Calculated properties

formula  case  theory  remark  transition-state Bader charge of the reacting O atom [e]  transition-state Bader charge of the reacting H atom [e]  transition-state Bader charge of the reacting Hf atom [e]  transition-state Bader charge of the reacting N atom [e]
amorphous SiO2 with 4.1 OH/nm²  reaction O-H* + HfCp(NMe2)3 → O-Hf(C5H5)(NMe2)2* + HNMe2 (HfCp(NMe2)3 = (cyclopentadienyl)tris(dimethylamido)hafnium) at a full inhibitor layer of 1,3-dimethylimidazol-2-ylidene (bound by IMe + H* → C5H9N2*; 0.7 per nm²), 1.45 nm² supercell  r2SCAN+rVV10  an unconfirmed saddle; one patch of a glass that a learned potential made; the slab has a lower form  -1.55  0.61  2.36  -1.25